DFT results

C3S8 (P-1) | r2SCAN+D3(BJ) (remark: without LO-TO splitting) | top zone-centre optical mode: 1440 cm^-1
PtPdSn4 (P4/mmm) | PET-OMat-S (machine-learned potential) (remark: without LO-TO splitting) | top zone-centre optical mode: 151 cm^-1
SrHfTeO6 (P312) | SevenNet-l3i5 (machine-learned potential) (remark: without LO-TO splitting) | top zone-centre optical mode: 661 cm^-1
C7H9N (C2/c), at a pressure of 1.5 GPa | HSE06+D3 (remark: without LO-TO splitting) | top zone-centre optical mode: 3189 cm^-1
Ba4SbTe2Cl (I4/mmm) | SG4 (remark: without LO-TO splitting) | top zone-centre optical mode: 112 cm^-1
Y2Pt5P2 (P4/mmm) | PBEsol (remark: without LO-TO splitting) | top zone-centre optical mode: 427 cm^-1
C6H6N2O2Te (P-1), at a pressure of 1 GPa | r2SCAN+D3(BJ) (remark: without LO-TO splitting) | top zone-centre optical mode: 3462 cm^-1
Mg3Sn3Se2Te4 (C2/m) | PET-MAD-S 1.6 (machine-learned potential) (remark: without LO-TO splitting) | top zone-centre optical mode: 218 cm^-1